mBEEF run on macedonite (lead titanate), ε_[100] = +1%, uniaxial finished: E_strain = 0.507 meV atom⁻¹, uniaxial stress (tension positive) = 1.307 GPa
PET-OMat-S (machine-learned potential) run on P3Y2Zr (I4/mmm), +0.5% isotropic strain within the (001) plane finished: E_strain = 0.828 meV atom⁻¹, average in-plane stress (tensile positive) = 1.243 GPa
DFT-LDA run on BGaP2 (P3m1), -3% isotropic strain within the (0001) plane finished: E_strain = 23.80 meV atom⁻¹, average in-plane stress (tensile positive) = -8.732 GPa
SevenNet-l3i5 (machine-learned potential) run on AsClSr2 (R-3m), +3% (0001) biaxial strain, out-of-plane dimension fixed finished: E_strain = 11.98 meV atom⁻¹, average in-plane stress (tensile positive) = 1.894 GPa
DFT (r2SCAN) run on Al5BN6 (P31m), uniaxial [0001] strain of +3%, laterally clamped finished: E_strain = 10.84 meV atom⁻¹, uniaxial stress (tension positive) = 12.41 GPa
DFT-LDA run on Cd2HgS2Te (Imm2), +3% (010) biaxial strain, out-of-plane dimension fixed finished: E_strain = 18.41 meV atom⁻¹, average in-plane stress (tensile positive) = 3.379 GPa
DFT (r2SCAN) run on BAl2N3 (Cc), -2% biaxial strain in the (100) plane finished: E_strain = 13.84 meV atom⁻¹, average in-plane stress (tensile positive) = -13.13 GPa
PET-OMat-S (machine-learned potential) run on AgCsMgTe2 (I-4m2), uniaxial [100] strain of +3%, laterally clamped finished: E_strain = 4.078 meV atom⁻¹, uniaxial stress (tension positive) = 1.232 GPa
rev-vdW-DF2 run on cubic cadmium fluoride, uniaxial [111] strain of -2.25%, laterally clamped finished: E_strain = 4.789 meV atom⁻¹, uniaxial stress (tension positive) = -3.250 GPa
DFT (PBEsol) run on CuAu-ordered Ga0.5Al0.5As (P-4m2), -1.5% isotropic strain within the (100) plane finished: E_strain = 4.886 meV atom⁻¹, average in-plane stress (tensile positive) = -2.282 GPa
BEEF-vdW run on monoclinic Ba2BiO6Ta, uniaxial [001] strain of +2%, laterally clamped finished: E_strain = 3.847 meV atom⁻¹, uniaxial stress (tension positive) = 4.021 GPa
r²SCAN+D3(BJ) run on CuAu-ordered copper indium sulfide, -0.5% isotropic strain within the (001) plane finished: E_strain = 0.330 meV atom⁻¹, average in-plane stress (tensile positive) = -0.398 GPa
WC run on zinc-blende CdS (F-43m), +3% biaxial strain in the (111) plane finished: E_strain = 13.45 meV atom⁻¹, average in-plane stress (tensile positive) = 2.873 GPa
DFT (PBEsol) run on silicon carbide (I212121), +0.5% isotropic strain within the (001) plane finished: E_strain = 0.485 meV atom⁻¹, average in-plane stress (tensile positive) = 1.486 GPa
DFT (PBEsol) run on Mg2O6ScTa (R3), +1.5% (0001) biaxial strain, out-of-plane dimension fixed finished: E_strain = 6.305 meV atom⁻¹, average in-plane stress (tensile positive) = 5.959 GPa
PET-OMat-S (machine-learned potential) run on Cd3GaIn2P3Se3 (Cm), +0.8% isotropic strain within the (010) plane finished: E_strain = 1.161 meV atom⁻¹, average in-plane stress (tensile positive) = 0.836 GPa